Relaxed structures from a DFT study of Ge on P's site at the P core of the 30° Shockley partial in BP (F-43m)

They can include metastable forms and reference structures, such as a clean host or a free molecule. Learned potentials proposed many of the starting structures, and made any amorphous part.

The defect in the dipole's cell (B288GeP287, charge -1), relaxed in r2SCAN:
576
Lattice="17.1489 -15.7539 0.7958 16.2748 15.7539 -0.6512 0 0 12.8304" pbc="T T T"
P 10.005 7.538 -0.248
B 11.878 8.189 -0.156
B 22.994 8.19 -0.197
B 13.819 2.945 -0.05
P 13.772 4.91 -0.103
P 19.335 4.909 -0.083
B 15.625 5.562 -0.083
B 21.172 5.571 -0.126
P 15.609 7.526 -0.095
P 21.155 7.525 -0.135
B 17.462 8.177 -0.09
P 17.468 10.141 -0.069
P 11.893 10.165 -0.137
B 13.768 10.807 -0.077
B 19.318 10.791 -0.086
P 17.544 2.288 -0.015
B 19.378 2.949 -0.04
P 13.815 12.774 -0.013
P 19.348 12.756 -0.033
B 15.688 13.43 0.011
P 10.34 -0.35 0.141
P 15.793 -0.333 0.083
B 12.136 0.313 0.065
B 17.621 0.324 0.064
B 10.357 -2.335 0.243
B 21.469 -2.28 0.211
P 23.419 -5.549 0.36
B 8.584 -5.031 0.37
B 25.289 -4.864 0.449
P 8.568 -3.12 0.376
P 25.292 -2.861 0.407
P 6.72 -5.628 0.469
B 4.913 -2.341 0.582
B 27.209 -2.254 0.729
P 4.956 -0.338 0.721
B 3.165 0.329 0.778
P 32.962 -0.336 0.925
B 31.148 0.335 0.969
P 3.362 2.307 0.955
B 5.263 2.953 1.031
P 27.365 -0.284 1.089
P 5.304 4.921 1.099
B 27.6 3.022 1.228
P 27.62 4.964 1.256
B 7.188 5.55 1.254
B 9.069 8.212 1.322
P 9.168 2.251 1.434
P 25.768 2.395 1.411
P 10.971 4.912 1.423
B 23.935 5.608 1.373
P 23.924 7.548 1.379
B 11.011 2.95 1.487
B 22.142 2.967 1.504
P 16.559 4.905 1.531
P 22.106 4.926 1.465
B 12.83 5.57 1.481
B 18.404 5.559 1.521
P 12.817 7.537 1.464
P 18.384 7.517 1.509
B 14.679 8.185 1.505
B 20.227 8.168 1.481
P 20.227 10.119 1.499
P 14.69 10.151 1.528
B 16.551 10.802 1.545
B 20.405 0.333 1.641
P 14.763 2.287 1.58
P 20.317 2.296 1.564
B 16.606 2.943 1.577
P 16.591 12.767 1.603
B 18.447 13.425 1.596
B 16.823 -12.772 1.746
Ge 7.672 -0.527 1.669
P 13.029 -0.341 1.709
P 18.575 -0.329 1.671
P 24.075 -0.275 1.667
B 9.462 0.34 1.712
B 14.858 0.322 1.679
P 14.967 -13.434 1.753
P 16.867 -10.808 1.805
B 18.728 -10.154 1.823
P 18.745 -8.187 1.846
B 15.035 -7.53 1.842
P 15.02 -5.57 1.831
B 16.865 -4.913 1.821
P 11.284 -2.976 1.843
P 16.822 -2.951 1.774
B 13.111 -2.306 1.786
B 18.665 -2.293 1.772
B 13.186 -10.14 1.852
P 13.19 -8.186 1.87
B 20.608 -7.535 1.887
P 20.601 -5.564 1.87
B 11.319 -4.937 1.884
B 22.462 -4.901 1.929
P 22.43 -2.928 1.863
B 24.282 -2.233 1.921
P 24.353 -8.212 2.028
B 9.5 -7.566 1.967
P 9.491 -5.625 1.972
B 7.646 -2.517 1.979
B 25.762 0.535 1.986
P 26.232 -5.55 2.096
B 5.786 -4.993 2.098
P 5.813 -3.055 2.131
B 28.116 -4.921 2.252
P 28.153 -2.949 2.32
B 5.938 0.335 2.319
B 30.055 -2.314 2.394
P 2.262 -0.341 2.374
B 0.445 0.33 2.418
P 30.242 -0.334 2.558
B 28.464 0.337 2.635
P 6.194 2.267 2.638
P 28.513 2.331 2.776
B 8.127 2.865 2.937
P 8.132 4.867 2.903
B 26.7 5.614 2.882
B 24.84 3.115 2.977
P 24.841 5.015 2.972
B 10.005 5.55 2.991
P 10.005 7.539 2.961
B 23.001 8.179 3.012
P 11.965 2.277 3.139
P 23.057 2.333 3.113
P 13.77 4.908 3.105
P 19.34 4.908 3.124
B 15.624 5.561 3.126
B 21.178 5.569 3.082
P 15.608 7.526 3.113
P 21.158 7.523 3.072
B 11.876 8.191 3.053
B 17.461 8.177 3.117
P 17.469 10.141 3.138
P 11.891 10.168 3.074
B 13.765 10.808 3.134
B 19.321 10.792 3.12
B 23.09 0.354 3.218
P 17.55 2.288 3.192
B 13.815 2.942 3.161
B 19.384 2.947 3.167
P 13.808 12.776 3.2
P 19.357 12.758 3.17
B 15.68 13.43 3.224
P 17.725 -13.439 3.338
P 15.81 -0.332 3.288
P 21.304 -0.317 3.28
B 12.085 0.312 3.312
B 17.641 0.325 3.269
B 14.073 -12.762 3.384
B 19.598 -12.777 3.363
P 14.102 -10.801 3.436
P 19.65 -10.811 3.428
B 15.951 -10.148 3.419
P 15.961 -8.185 3.441
B 17.814 -7.532 3.446
P 17.801 -5.568 3.434
B 14.09 -4.919 3.435
P 14.049 -2.958 3.391
P 19.612 -2.949 3.401
B 10.35 -2.328 3.449
B 15.884 -2.296 3.367
B 21.457 -2.28 3.422
P 10.252 -0.362 3.36
B 21.524 -10.165 3.488
P 10.428 -8.203 3.547
P 21.544 -8.19 3.508
B 12.266 -7.536 3.486
P 12.253 -5.582 3.476
B 19.654 -4.913 3.455
B 23.416 -7.538 3.598
P 23.42 -5.55 3.567
B 8.563 -4.978 3.602
P 8.543 -3.027 3.584
P 25.304 -2.873 3.608
P 6.718 -5.627 3.677
B 25.294 -4.87 3.653
B 4.935 -2.349 3.776
B 27.233 -2.266 3.918
P 5.043 -0.363 3.895
B 25.798 0.531 3.873
B 3.224 0.32 3.983
P 27.476 -0.298 4.187
P 32.939 -0.336 4.156
B 31.12 0.334 4.203
P 3.371 2.304 4.16
B 5.264 2.957 4.231
P 5.305 4.924 4.308
B 27.615 3.028 4.406
P 25.793 2.389 4.476
P 27.625 4.966 4.456
B 7.189 5.551 4.46
B 9.068 8.214 4.531
P 9.116 2.229 4.64
P 10.956 4.895 4.631
B 23.934 5.608 4.607
P 23.925 7.547 4.605
B 10.989 2.919 4.696
B 22.137 2.968 4.723
P 16.561 4.906 4.737
P 22.104 4.926 4.682
B 12.821 5.557 4.689
B 18.406 5.56 4.727
P 12.812 7.529 4.671
P 18.386 7.52 4.716
B 14.676 8.179 4.712
B 20.23 8.172 4.688
P 14.69 10.147 4.735
P 20.228 10.126 4.707
P 24.18 -0.269 4.763
P 14.768 2.287 4.785
P 20.314 2.296 4.78
B 16.609 2.944 4.784
B 16.551 10.799 4.752
P 16.593 12.765 4.807
B 18.45 13.423 4.798
P 13.053 -0.341 4.902
P 18.566 -0.33 4.896
B 14.873 0.323 4.878
B 20.389 0.332 4.872
P 14.96 -13.434 4.968
B 16.819 -12.771 4.959
P 16.865 -10.807 5.014
B 18.727 -10.152 5.032
B 15.036 -7.529 5.05
P 15.02 -5.57 5.039
B 16.865 -4.914 5.029
P 11.291 -2.979 5.042
P 16.821 -2.951 4.984
B 13.117 -2.306 4.989
B 18.663 -2.294 4.983
B 9.279 0.278 4.971
B 13.189 -10.138 5.057
P 13.192 -8.185 5.077
P 18.745 -8.185 5.055
B 20.608 -7.532 5.096
P 20.603 -5.56 5.078
B 11.323 -4.94 5.086
B 22.467 -4.896 5.135
P 22.441 -2.92 5.066
B 24.305 -2.226 5.112
P 24.353 -8.211 5.236
B 9.502 -7.572 5.168
P 9.496 -5.636 5.166
P 26.229 -5.548 5.306
B 5.794 -4.986 5.307
B 7.625 -2.437 5.253
P 5.796 -3.043 5.35
B 28.11 -4.916 5.464
P 28.143 -2.939 5.537
B 30.039 -2.308 5.609
P 7.611 -0.541 5.647
P 2.279 -0.342 5.566
B 0.466 0.331 5.614
B 5.904 0.311 5.55
P 30.155 -0.324 5.794
P 6.186 2.272 5.847
B 28.312 0.36 5.873
P 28.468 2.336 5.988
B 8.121 2.875 6.15
P 8.127 4.872 6.112
B 26.706 5.602 6.089
B 24.902 2.961 6.177
P 24.873 4.933 6.175
B 10.003 5.548 6.199
P 10.004 7.537 6.168
B 22.995 8.189 6.219
P 11.97 2.276 6.341
P 23.082 2.314 6.314
P 13.77 4.908 6.312
P 19.336 4.91 6.332
B 15.624 5.561 6.333
B 21.173 5.572 6.29
P 15.608 7.525 6.321
P 21.156 7.525 6.28
B 11.876 8.188 6.259
B 17.461 8.176 6.325
P 17.467 10.14 6.347
P 11.892 10.164 6.279
B 13.767 10.806 6.339
B 19.317 10.791 6.329
B 23.225 0.358 6.399
P 17.545 2.289 6.401
B 13.818 2.943 6.365
B 19.379 2.949 6.376
P 13.813 12.773 6.402
P 19.341 12.754 6.38
B 15.686 13.43 6.427
P 17.732 -13.438 6.543
P 15.797 -0.333 6.5
P 21.377 -0.318 6.468
B 12.129 0.312 6.486
B 17.624 0.324 6.481
B 14.051 -12.768 6.595
B 19.604 -12.777 6.568
P 14.094 -10.805 6.645
P 19.652 -10.811 6.634
B 15.946 -10.15 6.628
P 15.96 -8.186 6.649
P 17.803 -5.567 6.641
B 14.087 -4.92 6.643
P 14.046 -2.958 6.6
P 19.617 -2.945 6.607
B 15.88 -2.297 6.576
B 21.469 -2.281 6.627
P 10.332 -0.367 6.551
B 21.525 -10.164 6.696
P 21.544 -8.189 6.716
B 12.265 -7.539 6.694
B 17.813 -7.532 6.654
P 12.249 -5.583 6.685
B 19.657 -4.911 6.662
B 10.367 -2.345 6.653
P 10.424 -8.206 6.755
B 23.416 -7.538 6.806
P 23.418 -5.548 6.776
B 8.581 -5.029 6.792
P 8.578 -3.116 6.784
P 25.292 -2.861 6.822
P 6.72 -5.628 6.883
B 25.289 -4.864 6.864
B 4.905 -2.348 6.988
B 27.209 -2.253 7.144
P 4.956 -0.352 7.122
B 3.17 0.331 7.204
P 32.956 -0.336 7.343
B 31.143 0.335 7.386
P 3.362 2.309 7.373
B 5.264 2.95 7.448
P 27.365 -0.284 7.504
P 5.304 4.921 7.517
B 27.6 3.021 7.643
P 27.62 4.962 7.672
B 7.188 5.551 7.67
B 9.069 8.211 7.738
P 9.143 2.238 7.842
P 25.768 2.393 7.826
P 10.962 4.9 7.837
B 23.935 5.608 7.788
P 23.924 7.548 7.795
B 11.002 2.928 7.902
B 22.142 2.967 7.92
P 16.56 4.906 7.946
P 22.106 4.926 7.881
B 12.824 5.561 7.896
B 18.406 5.561 7.936
P 12.813 7.532 7.879
P 18.387 7.521 7.924
B 14.677 8.181 7.92
B 20.232 8.174 7.896
P 14.689 10.149 7.943
P 20.232 10.129 7.914
P 7.672 -0.544 8.01
P 14.764 2.287 7.994
P 20.318 2.297 7.979
B 16.607 2.943 7.992
B 16.55 10.8 7.961
P 16.589 12.767 8.019
B 18.445 13.425 8.011
P 13.029 -0.342 8.123
P 18.578 -0.329 8.087
P 24.075 -0.276 8.083
B 9.385 0.289 8.123
B 14.858 0.323 8.093
B 20.407 0.333 8.057
P 14.965 -13.434 8.169
B 16.821 -12.771 8.162
P 16.866 -10.807 8.221
B 18.727 -10.153 8.239
P 15.021 -5.57 8.246
B 16.866 -4.914 8.236
P 16.823 -2.951 8.19
B 13.113 -2.307 8.2
B 18.666 -2.293 8.187
B 13.186 -10.14 8.268
P 13.191 -8.186 8.286
P 18.744 -8.186 8.262
B 15.035 -7.53 8.257
B 20.607 -7.534 8.304
P 20.6 -5.563 8.287
B 11.321 -4.939 8.299
B 22.461 -4.901 8.345
P 11.288 -2.98 8.26
P 22.43 -2.928 8.278
B 24.282 -2.233 8.337
P 24.352 -8.211 8.444
B 9.5 -7.567 8.381
P 9.492 -5.626 8.387
B 7.651 -2.441 8.377
B 25.762 0.534 8.401
P 26.232 -5.551 8.511
B 5.8 -4.981 8.511
P 5.81 -3.035 8.544
B 28.115 -4.922 8.667
P 28.153 -2.949 8.735
B 6.024 0.292 8.697
B 30.054 -2.314 8.81
P 2.259 -0.341 8.789
B 0.443 0.331 8.832
P 30.239 -0.334 8.974
P 6.214 2.257 9.045
B 28.462 0.337 9.051
P 28.512 2.331 9.192
P 8.132 4.868 9.318
B 26.7 5.614 9.296
B 8.133 2.866 9.356
B 24.84 3.114 9.393
P 24.841 5.014 9.387
B 10.005 5.548 9.407
P 10.005 7.538 9.376
B 23.002 8.182 9.426
P 23.056 2.334 9.528
P 13.768 4.907 9.52
P 19.34 4.909 9.538
B 15.623 5.561 9.54
B 21.179 5.57 9.496
P 15.608 7.525 9.528
P 21.159 7.525 9.488
B 11.876 8.19 9.468
B 17.462 8.178 9.532
P 11.891 10.167 9.489
B 13.765 10.808 9.55
B 19.323 10.795 9.535
B 23.091 0.354 9.633
P 11.962 2.275 9.554
P 17.551 2.289 9.606
B 13.813 2.941 9.574
B 19.385 2.948 9.581
P 17.471 10.142 9.553
P 13.808 12.775 9.615
P 19.358 12.759 9.585
B 15.68 13.43 9.64
P 15.811 -0.332 9.702
P 21.304 -0.316 9.696
B 12.073 0.312 9.712
B 17.642 0.325 9.682
P 17.724 -13.438 9.754
B 14.072 -12.762 9.8
B 19.599 -12.777 9.78
P 19.65 -10.811 9.843
B 15.95 -10.147 9.835
P 17.801 -5.567 9.85
B 14.09 -4.919 9.85
P 14.049 -2.958 9.807
P 19.612 -2.948 9.816
B 15.884 -2.296 9.782
B 21.458 -2.279 9.838
P 10.238 -0.37 9.782
P 14.101 -10.801 9.852
B 21.525 -10.167 9.905
P 15.961 -8.185 9.857
P 21.545 -8.191 9.924
B 12.266 -7.536 9.901
B 17.813 -7.531 9.862
P 12.252 -5.582 9.893
B 19.654 -4.912 9.87
B 10.351 -2.33 9.864
P 10.428 -8.204 9.961
B 23.416 -7.538 10.015
P 23.42 -5.55 9.983
B 8.559 -4.967 10.001
P 8.54 -3.009 10.002
P 25.304 -2.873 10.023
P 6.719 -5.623 10.093
B 25.294 -4.87 10.069
B 4.937 -2.347 10.195
B 27.233 -2.266 10.334
P 5.066 -0.367 10.307
B 25.798 0.53 10.289
B 3.237 0.321 10.378
P 27.475 -0.298 10.603
P 32.937 -0.336 10.57
B 31.119 0.334 10.618
P 3.375 2.301 10.573
B 5.274 2.939 10.649
P 5.31 4.915 10.72
B 27.614 3.028 10.822
P 25.793 2.389 10.891
P 27.624 4.966 10.871
B 7.191 5.548 10.877
B 9.068 8.213 10.947
P 10.958 4.896 11.047
B 23.934 5.609 11.022
P 23.924 7.549 11.019
P 9.123 2.228 11.059
B 10.992 2.922 11.112
B 22.137 2.968 11.138
P 22.104 4.927 11.097
B 12.823 5.559 11.104
B 18.406 5.561 11.142
P 12.813 7.53 11.086
P 18.387 7.521 11.131
B 14.677 8.18 11.127
B 20.231 8.173 11.103
P 14.691 10.147 11.15
P 20.23 10.128 11.123
P 24.18 -0.269 11.179
P 14.767 2.288 11.199
P 20.313 2.297 11.196
B 16.608 2.944 11.197
P 16.561 4.907 11.152
B 16.552 10.8 11.167
P 16.595 12.765 11.223
B 18.453 13.424 11.214
P 13.049 -0.34 11.311
P 18.566 -0.329 11.311
B 14.87 0.323 11.285
B 20.389 0.332 11.287
P 14.96 -13.434 11.383
B 16.818 -12.771 11.374
P 16.865 -10.807 11.43
B 18.727 -10.152 11.447
B 16.864 -4.913 11.445
P 16.821 -2.951 11.399
B 13.114 -2.305 11.403
B 18.663 -2.293 11.398
B 9.285 0.279 11.382
B 13.188 -10.138 11.472
P 13.191 -8.184 11.493
P 18.745 -8.185 11.47
B 15.035 -7.529 11.465
B 20.608 -7.532 11.511
P 15.019 -5.569 11.455
P 20.603 -5.56 11.493
B 11.321 -4.937 11.501
P 11.286 -2.975 11.465
P 22.441 -2.92 11.482
B 24.306 -2.225 11.527
B 9.501 -7.568 11.576
P 9.493 -5.629 11.575
B 22.467 -4.896 11.55
P 24.353 -8.213 11.651
P 26.229 -5.548 11.721
B 5.795 -4.981 11.724
B 7.63 -2.433 11.664
P 5.802 -3.037 11.77
B 28.11 -4.916 11.879
P 28.144 -2.939 11.952
B 30.039 -2.308 12.024
P 2.287 -0.342 11.973
B 0.471 0.331 12.021
B 5.915 0.307 11.962
P 7.629 -0.538 12.054
P 30.156 -0.324 12.209
B 28.313 0.36 12.288
P 6.195 2.264 12.268
P 28.468 2.337 12.403
P 8.131 4.869 12.529
B 26.705 5.605 12.503
B 8.13 2.872 12.571
B 24.901 2.962 12.592
P 24.873 4.934 12.59
B 10.006 5.551 12.615
P 23.082 2.314 12.729
B 23.225 0.359 12.814
P 11.973 2.279 12.758
P 21.376 -0.318 12.884
P 17.734 -13.439 12.956
B 14.051 -12.768 13.01
B 19.605 -12.778 12.981
P 19.653 -10.812 13.047
B 15.946 -10.15 13.043
P 14.043 -2.957 13.015
P 19.617 -2.945 13.022
B 15.879 -2.297 12.99
P 14.094 -10.804 13.06
B 21.527 -10.168 13.108
P 15.959 -8.186 13.064
P 21.545 -8.191 13.129
B 12.263 -7.538 13.109
B 17.813 -7.531 13.069
P 12.247 -5.581 13.1
P 17.802 -5.566 13.057
B 14.086 -4.918 13.058
B 19.657 -4.911 13.077
P 10.422 -8.201 13.168
B 23.416 -7.539 13.221
